Simulation summary

Calculations on InAlPdBa (R3m) with DFT-PBEsol yield an energy of formation of -0.53 eV/atom. Calculations on MgCN2 (Pnma) (at 1.5 GPa) with DFT (r2SCAN) yield a longest distance from N to its first shell of neighbours of 1.229 Å and a change in volume of -1.584 %.